{"formula": "ScCrC2", "sg": "P63/mmc, no. 194", "case": "(11-20)-oriented surface, film 4.9 angstroms in thickness", "xc": "DFT (PBE)", "remark": "doubtful", "mean distance to the nearest neighbour [Å]": 1.841, "distance between the film's outermost nuclei [Å]": 3.284, "shortest distance between two atoms [Å]": 1.409}
{"formula": "ordered Ge1.5Si1.5N4", "sg": "P-6, no. 174", "case": "aluminum incorporated on the germanium sublattice, 8.33% Al doping", "xc": "PBEsol0", "remark": "doubtful", "net spin moment of the cell [μB]": 1}
{"formula": "CrGaS2Br2", "sg": "Pmm2, no. 25", "case": "mercury incorporated on the gallium sublattice, 25% Hg doping", "xc": "rev-vdW-DF2", "net spin moment of the cell [μB]": 11, "largest spin moment on one atom [μB]": 2.752}
{"formula": "B2 YCu", "xc": "DFT (PBE)", "lattice constant a [Å]": 3.481, "density [g/cm³]": 6.002, "mean distance to the nearest neighbour [Å]": 3.015, "shortest distance between two atoms [Å]": 3.015, "measured": "a = 3.476 Å (CsCl type, 298 K)"}